Calculated properties

## near-interface C_O plus H in an a-SiO2/a-InGaZnO4 stack, depth in a-InGaZnO4 = 6.7 Å, relative to interface 2
DFT-HSE06 results
remark: one site in one model; includes a wider rearrangement of the stack; an unsure charge correction; its depth differs with its charge; the passivant doesn't stay bonded at the defect; a nearby site is lower; a lower state of another sort isn't counted; not checked against measurements
energy released on binding a free H atom, with the Fermi level at the valence-band maximum of amorphous InGaZnO4: 5.28 eV
hydrogen binding energy (positive when bound, relative to the free atom) for a midgap Fermi level in amorphous InGaZnO4: 3.97 eV
binding energy Eb referenced to an isolated H atom, positive for a bound state, for the Fermi level at the conduction band minimum of amorphous InGaZnO4: 2.66 eV

## Na2Si2O5 in non-crystalline form, reaction Na-O + NH3 → Na-NH2 + H-O of one molecule with one Na-O bond, one site picked for a low TS, d(Na–O) = 2.27 Å, CN(attacked Na) = 4 O, CN(leaving O) = 1 Si + 3 Na, angles to the bond at O = 88°, 120°, 139°
PBE0-D3(BJ) on r²SCAN+rVV10 geometries results
remark: the same calculation in r2SCAN+rVV10 missed its lab check on reaction energies; a learned potential made the glass; other bonds change too; the search is unsure in glasses with a metal; includes a lasting rearrangement of the glass
reaction energy relative to the gas-phase molecule and the pristine glass (negative = exothermic): 0.17 eV

## a-InGaZnO (In:Ga:Zn = 2:3:1), O atom (bonded to 1 In and 2 Zn at 1.90 to 2.07 Å), undefected host, quenched structure no. 8
LAK on r²SCAN geometries results
remark: such values missed their lab check; a learned potential made the glass
¹⁷O quadrupolar coupling constant C_Q: 5.38 MHz

## clean (0001)-oriented α-Al2O3 slab, reaction Al* + 2 Zn(CH3)2(g) → [2 Zn in Al's place, with 1 CH3 adsorbed]* + Al(CH3)3(g) at a top Al atom (originally bonded to 3 O), in-plane supercell area: 1.37 nm2
HSE06-D3(BJ)//r²SCAN+rVV10 results
remark: not checked against measurements
ΔE_rxn of the conversion: 0.93 eV

## wurtzite GaN in P63mc, No. 186, As–B complex (As_N–B_Ga), charge +2, C1 symmetry, local vibrational mode: the 3rd highest of 8, mostly of atoms other than the defect's B
DFT-r2SCAN results
remark: may lie within the host's longitudinal optical band
vibrational frequency in the harmonic approximation: 773 cm^-1
harmonic local-mode frequency with boron-10 substituted for the defect's boron-11 atom: 776 cm^-1

## SiH3Cl adsorbate on Si-terminated Mo3Si(110) bearing 17.7 Mo atoms nm⁻², periodic surface cell of 1.35 square nanometres
RPBE//rev-vdW-DF2 results
remark: the same calculation in rev-vdW-DF2 missed its lab check on clean surfaces; an adsorbed state may be short-lived; it may split as it lands; it binds differently on the clean surface
ΔΔE_ads vs. clean surface (positive = weaker binding): 0.66 eV

## V_O defect in the vicinity of the interface between HfO2 and the Ga-terminated (001) surface of GaAs, 1.1 Å into the amorphous HfO2 from interface 2, the lower cation-terminated (001) face of GaAs against HfO2, at a site bonded to 1 Ga + 2 Hf
DFT-HSE06 results
remark: one site in one model; a metastable level; this method missed its lab check; includes rebonding
Franck–Condon (vertical) charge transition level, +1 → 0, above the GaAs valence band edge: 1.14 eV
lattice relaxation energy following the vertical +1 → 0 transition: 0.88 eV
mass-weighted structural difference between the equilibrium geometries in charge states +1 and 0: 6.1 amu^½ Å

## Si2Cl6 on iPr-dad-precovered Ni/Si-terminated NiSi(111) (0.6 iPr-dad/nm²), 1.54 nm² cell, iPr-dad: 1,4-diisopropyl-1,4-diazabutadiene
optB88-vdW//rev-vdW-DF2 results
remark: the same calculation in rev-vdW-DF2 missed its lab check on clean surfaces; the clean surface's cell may differ in width
ΔΔE_ads vs. clean surface (positive = weaker binding): -0.17 eV

## B diffusion along the symmetric tilt grain boundary of hcp Ru with boundary plane (11-24) and tilt axis [1-100]
DFT-PBEsol results
remark: the same calculation in r2SCAN missed its lab check
E_seg relative to the most stable bulk Ru site (negative = bound): -2.52 eV

## (101)-oriented α-cristobalite SiO2 with a single-silanol surface concentration of 4.9 × 10¹⁴ cm⁻², O atom (in C13H17O4Zr; bonded to C and Zr; accepting 2 H bonds from O) of the adsorbed product of the step O-Zr(MeCp)2(OMe)* + O3 → O-Zr(MeCp)(OMe)(MeCpO3)* (earlier: Zr(MeCp)2Me(OMe) binds at O-H and loses Me as CH4), surface coverage 0.61 nm⁻²
r²SCAN ΔSCF on r²SCAN+rVV10 geometries results
remark: not checked against measurements; the product may have lower forms
core-level O 1s binding-energy shift (relative to O bonded to C and Zr in gaseous Zr(MeCp)2Me(OMe)): 1.39 eV
initial-state part of the O 1s shift (relative to O bonded to C and Zr in gaseous Zr(MeCp)2Me(OMe)): 2.03 eV
final-state (screening) part of the O 1s shift (relative to O bonded to C and Zr in gaseous Zr(MeCp)2Me(OMe)): -0.64 eV

## the reaction MoH2Cp2(g) + 3 SiH3Cl(g) → MoSi2(s) + cyclo[CH(SiCl3)CHCHCHCH](g) + CpH(g) + 5 H2(g)
r²SCAN+rVV10//rev-vdW-DF2 results
remark: this method missed its lab check, putting depositions too far uphill
ZPE-uncorrected reaction energy (electronic energies only): -1.80 eV
reaction Gibbs energy at 200 °C with all gaseous species at partial pressures of 1 bar: -3.42 eV
reaction Gibbs energy at 300 °C with all gaseous species at partial pressures of 1 bar: -3.74 eV
reaction Gibbs energy at 400 °C with all gaseous species at partial pressures of 1 bar: -4.05 eV

## Si-terminated MnP-type RhSi(011) slab with B in a subsurface interstitial position, axes b < a < c, 1.3 B atoms/nm², most stable site up to 2.15 Å deep
rev-vdW-DF2 results
remark: metastable, as a structure with a displaced host atom lies lower
B vibrational frequency (lowest of three modes, frozen lattice): 347 cm^-1
middle of the three vibrational frequencies of B (host atoms fixed): 493 cm^-1
highest of the three B normal-mode frequencies in a rigid host: 552 cm^-1

## W-substituted rutile GeO2 (P42/mnm) ([W] = 2.2×10²¹ cm⁻³, 6.25% of Ge sites), neutral dopants repeated periodically, r2SCAN lattice constants of the undoped host, site symmetry mmm (D2h), SOC neglected
LAK on r²SCAN geometries results
remark: not checked against measurements; another form is close in energy, and other methods may prefer it
host-core-aligned shift of the valence band maximum (VBM) with doping: -0.034 eV
spectral weight retained by the valence band edge: 99 %
W share of the VB edge: 0.1 %
VBM exchange splitting ΔEex (minority − majority): 0.017 eV
doping-induced conduction band edge shift (aligned at the host cores): 0.258 eV
spectral weight retained by the conduction band edge: 92 %

## MgZn7Se8 in F-43m, interstitial Ti, an ordered alloy
DFT-HSE06 results
remark: a lower state may be missing; a further charge may be stable; this method missed its lab check
lowest stable charge state: 0.00 e

## formation of C2H5* and I* from CH3CH2I* on the Rh(111) slab with Cp preadsorbed at a surface density of 1.9 nm⁻², periodic surface cell of 1.57 square nanometres
harmonic transition-state theory on rev-vdW-DF2 results
remark: this method missed its lab check on clean surfaces' barriers; any barrier to entering the layer is left out
log10(sr) at 300 °C, with sr the reactive sticking coefficient without blocking by the layer: 0.0

## m-HfO2, Lu–Sn complex (Lu_Hf–Sn_Hf), charge +1, spin 1, about C1 symmetry, nucleus: Lu with 7 O at 2.19 to 2.38 Å, part of the defect, 2.23 Å from the atom with the most spin
r²SCAN on HSE06 geometries results
∫(ρ↑ − ρ↓) dV over the atom's Voronoi cell: 0.019 electrons

## β-Ga2O3 in C2/m, No. 12, S–Zn complex (S_O–Zn_Ga), ground-state structure at each charge state q
DD-r²SCAN results
remark: not checked against measurements
minimum eigenvalue of the elastic dipole tensor P(q = +1), electron chemical potential at the VBM (positive for a defect that expands the host): 6.9 eV
middle eigenvalue of the elastic dipole tensor, charge state +1, EF at the valence band maximum (positive for lattice expansion): 18.9 eV
P_max(q = +1, EF = E_VBM), largest eigenvalue of the elastic dipole tensor (positive = expansion): 22.8 eV

## wurtzite ZnO in P63mc, No. 186, Ag–Li complex (Ag_Zn–Li_Zn), charge 0, spin 1, about Cs symmetry, nucleus: Ag with 4 O at 2.10 to 2.12 Å, part of the defect and with the most spin
DFT-HSE06 results
remark: transition-metal guests' couplings missed their lab check; the orbital term is left out, and may be large
anisotropic ¹⁰⁷Ag hyperfine constant b (A∥ = a + 2b): -8.15 MHz

## am-InGaZnO4, Zn atom (bonded to 5 O; 3.48 Å from the defect) at an O vacancy holding one H (charge -1; as H on metal; the missing O was bonded to 1 In, 2 Ga and 1 Zn; nearest metals Zn at 1.9 Å, Ga at 1.9 Å, In at 2.5 Å, Ga at 2.9 Å and Ga at 3.1 Å)
HSE06 on r²SCAN geometries results
remark: such values missed their lab check; a learned potential made the glass; it may ionize in a larger cell; metals trap two of the electrons, and in HSE06 such forms are almost never as stable as charge +1; includes a lasting rearrangement of the glass
C_Q(⁶⁷Zn): 22.5 MHz

## cubic ordered In0.25Al0.75P in P-43m, No. 215, Zr-for-In substitution, ordered alloy
r²SCAN with HSE06 band edges + a polaron self-interaction correction results
remark: this method missed its lab check on levels
no-phonon line energy for hole trapping by the defect in charge state 0: 1.65 eV
Franck–Condon shift for hole capture at charge 0: 0.13 eV
photoluminescence linewidth at 300 K for recombination of a valence-band hole with the defect in charge state 0: 0.19 eV

## interstitial Ga near the interface of amorphous Al2O3 on amorphous InGaZn4O7, 1.0 Å into the amorphous InGaZn4O7 from interface 1, bonded to 5 O at charge +3, bonded to 3 O + 1 Zn at charge +1
TASK results
remark: one site in one model; includes a wider rearrangement of the stack; the defect moves or rebonds away from this site; the same calculation in HSE06 missed its lab check
+3/+1 trap level above the valence band edge of amorphous InGaZn4O7: 2.24 eV

## half-monolayer O on Mo(110), (2×1) structure with O in threefold-coordinated hollow sites, one impact of a neutral 25 eV Kr atom, incident along the normal, on a line that passes 0.97 Å from Mo 0.1 Å below the top and 1.70 Å from Mo at the top, slab at 0 K
PBEsol molecular dynamics results
remark: not checked against measurements; one trajectory, not a mean
kinetic energy of the scattered Kr: 2.34 eV
final-to-initial energy ratio of scattered Kr: 9.4 %

## gas-phase protolysis Pt(CH3O)(CH3)(cod) + CH3OH → Pt(CH3O)2(cod) + CH4, cod: 1,5-cyclooctadiene
transition-state theory with Eckart tunneling on PBE0-D3(BJ)//ωB97X-D3(BJ) results
remark: the same calculation in ωB97M-V missed its lab check on rates
log10 rate constant (cm3 molecule-1 s-1, 100 °C, high-P limit): -36.2
log10 rate constant (cm3 molecule-1 s-1, 200 °C, high-P limit): -31.9
log10 rate constant (cm3 molecule-1 s-1, 300 °C, high-P limit): -29.0
log10 rate constant (cm3 molecule-1 s-1, 400 °C, high-P limit): -26.9

## anatase TiO2, Ni-for-Ti substitution, defect charge of 0
DFT-r2SCAN results
remark: such values missed their lab check, which had only other elements; metastable, as the same atoms form a lower defect
initial-state contribution to the Ti 2p XPS binding-energy shift from the pristine crystal, averaged over 4 atoms 3.0 Å from the defect centre: -0.02 eV
initial-state contribution to the Ti 2p XPS binding-energy shift from the pristine crystal, averaged over 2 atoms 3.7 Å from the defect centre: 0.01 eV
initial-state contribution to the Ti 2p XPS binding-energy shift from the pristine crystal, averaged over 2 atoms 3.8 Å from the defect centre: 0.01 eV

## a vacancy of O at the 180° domain wall on (010) in polar orthorhombic (Pca21) ZrO2, with the tetragonal pattern kept and the polar layers in register, charge 0, defect at (0.25, 0.25, 0.25) of the non-polar parent's cell, 4-fold O site, one defect per 54 Å² of wall, wall moving with oxygen staying in its cation tetrahedron
PBEsol on r²SCAN+rVV10 geometries results
remark: not checked against measurements
Ea for the wall step through the defect, easier direction: 0.143 eV
activation energy for the domain wall to step through the defect (harder direction): 0.143 eV
Ea for domain-wall motion past the defect (overall, easy direction): 0.200 eV
Ea for domain-wall motion past the defect (overall, hard direction): 0.201 eV
pristine-wall migration barrier for the same area of wall: 0.098 eV

## ordered Hf0.5Zr0.5O2 in Pc, No. 7, C–Ga complex (C_O–Ga_Hf), ordered phase of the alloy, minimum-energy defect configuration at each q
DFT-HSE06 results
remark: not checked against measurements
relaxation volume (charge state +3, electron reservoir at the VBM): 8.3 Å3
V_rel (q = +3, EF = CBM): 13.5 Å3
biaxial strain coefficient of the formation energy ((001) plane, tensile strain positive) in charge state +3, Fermi energy at the valence-band maximum: -248 meV/%
strain coefficient of the formation energy for uniaxial stress along [100], tension positive, charge state q = +3, EF = VBM: -203 meV/%

## amorphous In-Ga-Zn oxide (In:Ga:Zn = 1:2:1), O atom (bonded to 1 In, 1 Ga and 1 Zn; 3.54 Å from the defect) at interstitial H (charge -1; as H on metal; nearest metals Ga at 1.6 Å, Zn at 2.2 Å, Zn at 2.6 Å, Ga at 3.1 Å and Ga at 3.2 Å)
HSE06 on r²SCAN geometries results
remark: such values missed their lab check; a learned potential made the glass; usually not the lowest form at this charge; includes a lasting rearrangement of the glass
¹⁷O quadrupolar coupling constant C_Q: 6.19 MHz

## zincblende AlAs, N–vacancy pair moving on the As sublattice, path: the lowest for long-range travel, charge -1
DFT-PBEsol results
remark: not checked against measurements
lowest eigenvalue of the saddle-point elastic dipole tensor relative to the orientation-averaged ground state (positive for lattice expansion): -10.7 eV
second-largest eigenvalue of the migration dipole tensor P_sad − ⟨Pgs⟩, ground state averaged over its orientations, positive sign for dilation: -1.6 eV
largest eigenvalue of ΔPij = Pij(saddle) − ⟨Pij(ground state)⟩ averaged over orientations (positive for lattice expansion): 11.5 eV

## reaction Al(C2H5)3* → Al(C2H5)2* + C2H5* on Al-terminated θ-CuAl2(001) precovered with 1.1 iPr-amd per nm², 1.83 nm² cell, iPr-amd: N,N'-diisopropylacetamidinate
harmonic transition-state theory on r²SCAN+rVV10//rev-vdW-DF2 results
remark: the same calculation in rev-vdW-DF2 missed its lab check on clean surfaces' barriers; no saddle was found on the path; may be too fast, as any rise to the separated fragments isn't counted
log10(sr) at 300 °C, with sr the reactive sticking coefficient without blocking by the layer: 0.0

## wurtzite AlN in P63mc, No. 186, Ti–H complex (Ti_Al–H_i), charge +1, spin 1/2, about Cs symmetry, nucleus: N with 1 H at 1.03 Å, 3 Al at 1.96 to 1.98 Å and 1 Ti at 2.14 Å, 2.14 Å from the atom with the most spin
DFT-HSE06 results
remark: this charge is never the stable one
a_iso(¹⁴N): -2.87 MHz
dipolar hyperfine coupling T of ¹⁴N (A∥ = A_iso + 2T): 1.00 MHz
¹⁴N nuclear quadrupole coupling constant: 2.29 MHz
asymmetry of the EFG tensor: 0.17
∫(ρ↑ − ρ↓) dV over the atom's Voronoi cell: 0.030 electrons
PAW-sphere s spin population of the atom: -0.001 electrons

## O-vacancy defect in an a-In-Sb-O film composition of In:Sb = 5:1 (atomic), average over sites
DD-PBE0 results
remark: a learned potential made the glass; not checked against measurements; some of its traps are shallow in r2SCAN, and may ionise in a larger cell; leaves out sites that trap nothing; at some sites another trap is over 1 eV lower
E_CBM - E(2+/0): -0.11 eV
thermodynamic transition level ε(+2/0) measured downwards from the CBM, after any downhill hop in each charge state: -0.32 eV
depth of the +2/0 charge-transition level below the conduction-band minimum, same site for both charge states: 0.04 eV

## a-Ga-Zn-O (cation ratio Ga:Zn = 1:2), Ga atom (bonded to 4 O; 3.10 Å from the defect) at an O vacancy holding one H (charge -1; as H on metal; the missing O was bonded to 1 Ga and 3 Zn; nearest metals Zn at 1.8 Å, Zn at 1.9 Å, Zn at 1.9 Å, Ga at 2.3 Å and Zn at 3.2 Å)
LAK on r²SCAN geometries results
remark: such values missed their lab check; a learned potential made the glass; metals trap two of the electrons, and in HSE06 such forms are almost never as stable as charge +1
C_Q (e²qQ/h) of ⁷¹Ga: -6.8 MHz